First-principles data

## NbTa2C3 in P-3m1, No. 164
DFT (LDA) results
density of states within about 0.4 eV of the Fermi level: 0.327 states/eV per atom

## Zr2N in P4_2/mnm, No. 136, substitutional selenium impurity at the nitrogen site, 1-in-8 replacement
DFT-PBEsol results
lattice constant a: 5.457 Å
lattice constant c: 3.339 Å
mean distance from the doped site to its 6 nearest neighbours: 2.497 Å
change in volume per atom: 5.242 %